Simulation summary

Compound	Space group	Theory	ΔEf [eV/atom]
Li2ThTe3	C2/m	HSEsol	-1.28
SmScO3	Pnma, #62	PBE0	-3.69
Sr2Au2Sn	Immm, #71	r2SCAN+rVV10	-0.79
Li5Au6Ge	Immm	r2SCAN meta-GGA	-0.45
SrZnPF	P4/nmm	HSE06 hybrid DFT	-2.03
Ba4Nb2O9	P321, #150	r2SCAN meta-GGA	-3.17
Hf2Ti2C3	R-3m	r2SCAN meta-GGA	-0.90
BaNb8O14	Pbam	r2SCAN meta-GGA	-2.78
La2ThS5	Pnma	r2SCAN meta-GGA	-2.48
L21 Co2HfAl	-	r2SCAN meta-GGA	-0.57
CaMn2F10	C2	HSE06 hybrid DFT	-2.77
Rb2LiTbCl6	I4/m, #87	r2SCAN meta-GGA	-2.42
SrAl3	P63/mmc, #194	r2SCAN meta-GGA	-0.23
Li2Pt2Sn	P-1	r2SCAN+rVV10	-0.62
WMo2O6	P42/mnm	r2SCANh	-2.06
RbAgHfSe3	P21/m, #11	r2SCAN+rVV10	-1.25